| formula | space group | case | observed | theory | remark | result |
|---|---|---|---|---|---|---|
| amorphous multicomponent oxide with In, Ga and Zn cations in a mole ratio of 2:1:2 | - | O atom (bonded to 1 In, 1 Ga and 1 Zn at 1.85 to 2.06 Å), quenched structure 5, no defects | - | HSE06 on r2SCAN geometries | such values missed their lab check; a learned potential made the glass | quadrupole coupling C_Q of ¹⁷O 4.16 MHz |
| low-cristobalite SiO2(101) (single-silanol coverage: 4.9 nm⁻²) | - | band of the bend of CH bonded to two C and Hf (the 4th highest in wavenumber of 5 such; 2 modes per cell) at the reacting site before the step O-Hf(C5H5)(OH)2* + H2O → O-Hf(OH)3* + CpH (earlier: HfCp(NMe2)3 binds at O-H and loses NMe2 as HNMe2, then H2O replaces the grafted group's NMe2 with OH, releasing HNMe2 (twice)), slab model with a cell area of 1.6 nm² | - | rev-vdW-DF2 | not checked against measurements | infrared intensity (per cell, field normal to the surface) 0.9 km/mol |
| reaction MoCp(CO)2(NO)* + H* → Mo(CO)2(NO)* + CpH* on Mo(321) precovered with 10.8 H per nm² | - | periodic surface cell of 1.67 square nanometres | - | harmonic transition-state theory on r2SCAN+rVV10//rev-vdW-DF2 | the same calculation in rev-vdW-DF2 missed its lab check on clean surfaces' barriers; an adsorbed state may be short-lived; the layer rearranges into a higher form than its reference, and a lower one may exist; only an estimate, as no saddle converged; may be too fast, as any rise to the separated fragments isn't counted; further bonds break past the saddle | log10 of the forward rate constant in s⁻¹ (200 °C, per site at unit coverages) -14.6; log10 of the forward rate constant in s⁻¹ (300 °C, per site at unit coverages) -9.5; log10 of the forward rate constant in s⁻¹ (400 °C, per site at unit coverages) -5.8 |
| In-Zn-O in the amorphous phase (In:Zn at. ratio 1:3) | - | O atom (bonded to 3 In and 1 Zn; 3.78 Å from the defect) at interstitial H (charge -1; as H on metal; nearest metals Zn at 1.6 Å, Zn at 1.7 Å, Zn at 2.7 Å, In at 2.9 Å and Zn at 3.2 Å) | - | LAK on r2SCAN geometries | such values missed their lab check; a learned potential made the glass; usually not the lowest form at this charge; includes a lasting rearrangement of the glass | quadrupole coupling C_Q of ¹⁷O 2.13 MHz |
| diamond(100)-(2×1) whose dimer atoms each carry one H, with 4.0 HF adsorbed per nm² | - | removal of one surface atom as CH2(g), in-plane supercell area: 1.01 nm2 | - | RPBE//r2SCAN+rVV10 | not checked against measurements; a rebuilt layer, which a real surface needn't reach; an upper bound | removal energy (at the easiest site found, with any ligands taken from the surface) 5.08 eV |
| α-Al2O3 | R-3c | C on O's site next to Si on Al's site, charge +1, spin 1, about C1 symmetry, nucleus: Al with 5 O at 1.84 to 1.98 Å and 1 C at 2.00 Å, 2.0 Å from the atom with the most spin | - | DD-PBE0 on HSE06 geometries | - | quadrupole coupling eQVzz/h of ²⁷Al -4.91 MHz; net spin on the atom (in its Voronoi cell) 0.048 electrons |
| AlN(10-10), with one NH2 on each top Al and one H on each top N | - | those unreacted N-H bonds that were held in place (10 per cell) around the step N-H* + Hf(NMe2)4 → N-Hf(NMe2)3* + HNMe2, 0.9 nm² cell | - | finite-field PBEsol | not checked against measurements; the product may have lower forms; each bond is taken as a local mode | summed infrared intensity of their stretches (after the step, field normal to the surface) 142 km/mol |
| amorphous HfOF2 | - | ligand transfer F* + SiHCl(CH3)2 → Cl* + SiHF(CH3)2, which hands Cl to a top Hf atom (originally bonded to 6 F), 1.39 nm² cell | - | transition-state theory on r2SCAN+rVV10 | this method missed its lab check on barriers; a higher saddle may lie on the way; one site of one small amorphous model; the barrier may be largely the molecule's release from another site | log10 of the rate of crossing the barrier in s⁻¹ (from the gas at 1 Torr, per free site, 150 °C) -1.3; log10 of the rate of crossing the barrier in s⁻¹ (from the gas at 1 Torr, per free site, 250 °C) -1.0; log10 of the rate of crossing the barrier in s⁻¹ (from the gas at 1 Torr, per free site, 350 °C) -0.8; log10 of the rate constant of crossing the barrier in s⁻¹ (from the adsorbed state, 150 °C) -0.2; log10 of the rate constant of crossing the barrier in s⁻¹ (from the adsorbed state, 250 °C) 2.2; log10 of the rate constant of crossing the barrier in s⁻¹ (from the adsorbed state, 350 °C) 3.7 |
| the aqueous cleavage of the Si-N bond of SiF3-NHSiH3 (a cluster model of silicon nitride) by HF2⁻ with NH4⁺ | - | 3 further explicit waters, etchant at 1 mol/L, its parts already together, associative path | - | ωB97M-V/C-PCM//B3LYP-D4 | this method missed its lab check; ωB97M-V's Si-N barriers are far below those from measured etch rates | log10 of the Eyring rate per bond in s⁻¹ (25 °C, 1 mol/L of preassociated etchant) 6.2 |
| an O vacancy with added N near the interface of amorphous HfO2 on monolayer WS2 | - | 1.1 Å into the amorphous HfO2 from interface 1 | - | HSE06+D3(BJ) | one site in one model; shallow levels aren't counted; the defect moves or rebonds away from this site; a more oxidized form may be more stable | stable charge with the Fermi level at the VBM of monolayer WS2 3 e; stable charge with the Fermi level at the CBM of monolayer WS2 -1 e |
| iridium (Ir) | Fm-3m | (430) surface, vicinal to (110), no surface reconstruction | Ir (fcc, Fm-3m): work function = 5.27 eV (298 K) | DFT-PBEsol | not checked against measurements | work function 5.02 eV |
| a free-standing (10-10) film of 6 cation layers cut from wurtzite (P63mc) GaN | - | 2×1 cell, bare, doped with 1 Y for Ga per 33 Å² cell, dopants in the outermost cation layer | - | r2SCAN on r2SCAN+rVV10 geometries | not checked against measurements | solution energy (taking up rock-salt YN and giving off wurtzite GaN) 0.236 eV per Y; change on doping in the vacuum-level step (face near the dopants minus far face) -2.31 eV |